Calculated properties

1. amorphous In-Ga-Zn oxide (In:Ga:Zn = 1:4:1), Ga atom (bonded to 4 O; 3.21 Å from the defect) at interstitial H (charge -1; as H on metal; nearest metals In at 1.8 Å, In at 3.0 Å, Ga at 3.1 Å, Ga at 3.2 Å and Ga at 3.2 Å): HSE06 on r²SCAN geometries (remark: such values missed their lab check; a learned potential made the glass; usually not the lowest form at this charge; includes a lasting rearrangement of the glass) quadrupole coupling C_Q of ⁷¹Ga 28.5 MHz
2. amorphous indium gallium oxide with an atomic In:Ga ratio of 1:5, Ga atom (bonded to 5 O; 3.38 Å from the defect) at an O vacancy holding one H (charge -1; as H on metal; the missing O was bonded to 1 In and 2 Ga; nearest metals Ga at 1.4 Å, Ga at 1.6 Å, In at 2.4 Å, Ga at 2.8 Å and Ga at 3.4 Å): r²SCAN (remark: not checked against measurements; a learned potential made the glass; metals trap two of the electrons, and in HSE06 such forms are almost never as stable as charge +1; without the cell's charged background, about 0.2 eV higher per unit of positive charge; with the core hole its sign may differ) initial-state Ga 1s binding-energy shift (relative to its element's mean in the defect-free film) -0.76 eV, initial-state Ga 1s binding-energy shift (relative to the same atom without the defect) -0.27 eV
3. RhCl₃* → RhCl₂* + Cl* on Rh(111) precovered with 5.0 C₂H₅/nm², A = 1.01 nm²: optB88-vdW//rev-vdW-DF2 (remark: the same calculation in rev-vdW-DF2 missed its lab check on clean surfaces' barriers; an adsorbed state may be short-lived; it may split as it lands; no saddle, and the path may rise further) energy of the proposed path's top above the adsorbed reactant 0.22 eV
4. Si(100)-(2×1) with one OH and one H coadsorbed on each dimer in a non-alternating arrangement along the row, Hf atom (bonded to 4 N, and to O of the surface) of intact adsorbed Hf(NEtMe)4, areal coverage of 0.42 per square nanometer: PBEsol ΔSCF on r²SCAN+rVV10 geometries (remark: not checked against measurements; the surface is metastable, as it has a lower form; at best metastable, as a reacted form is lower; less sure for a transition metal in a compound) core-level Hf 4f7/2 binding-energy shift (relative to Hf bonded to 4 N in gaseous Hf(NEtMe)4) -0.22 eV
5. (101̄0) surface of AlN with one NH₂ group bonded to each outermost aluminum and one hydrogen atom to each outermost nitrogen, band of the wag of NH2 bonded to Al (mixed with the rock of NH2 bonded to Al; the higher in wavenumber of 2 such; one mode per cell) at the reacting site after the step N-H* + HfCl4 → N-HfCl3* + HCl, simulation cell of 0.9 nm²: r²SCAN+rVV10 (remark: not checked against measurements; noisy force constants; the product may have lower forms) infrared intensity (per cell, field normal to the surface) 2.0 km/mol
6. Cr_Mo–H_ad complex in free-standing monolayer 2H-MoSe₂: r²SCAN+rVV10 (remark: the same atoms are lower as another defect; such values missed their lab check) transition level above valence band (+1/0) 0.03 eV, transition level below conduction band (+1/0) 1.54 eV, transition level relative to the vacuum level (+1/0) -5.55 eV, transition level above valence band (0/-1) 1.35 eV, transition level below conduction band (0/-1) 0.22 eV, transition level relative to the vacuum level (0/-1) -4.23 eV
7. H_i in a-Sn-Zn-O (Sn:Zn = 1:2): HSE06 (relaxed in HSE06) (remark: a learned potential made the glass; not checked against measurements; some of its traps are shallow in r2SCAN, and may ionise in a larger cell) standard deviation over sites of the energy as a hydroxyl beside two trapped electrons less that as a hydride (charge -1) 0.32 eV
8. amorphous Si₃N₄ slab bearing 4.3 NH₂ and 4.3 NH per square nanometer of surface, etch step (*N)2(*NH)Si(NH2) + HCl(g) → (*N)2(*NH)SiCl + NH3(g) (HCl replacing NH2), Si center with Si-N distances of 1.71, 1.71, 1.81 and 1.85 Å before reaction, 1.71 Å bond cleaved, 1.16 nm² simulation cell: rev-vdW-DF2//r²SCAN+rVV10 (remark: r2SCAN+rVV10 missed its lab check on barriers; a higher saddle may lie on the way; its edge-sharing tetrahedra may be unusually reactive; one patch of a glass that a learned potential made; one site of one small amorphous model; the saddle covers only a later part of the step; the surface is metastable, as it has a lower form) transition-state energy (relative to the separated reactants) 0.39 eV